Calculated properties

PBEsol gives Hg3SnSe3Te in Amm2 a lowest optical phonon at the zone centre (negative if imaginary) of 28.52 cm⁻¹.
DD-RSH-CAM gives UCdO4 in R-3m a calculated band gap of 4.52 eV.
LDA predicts that MoRh6Sn in P4/mmm (remark: doubtful: it includes the strain energy of another functional's geometry) has an energy of formation of -0.30 eV/atom.
PBEsol predicts that RbLi₂BrCl₂ in No. 71 (-1.6% axial strain in the [010] direction) has an energy relative to the unstrained cell of 0.491 meV/atom and a uniaxial stress, positive in tension of -0.415 GPa.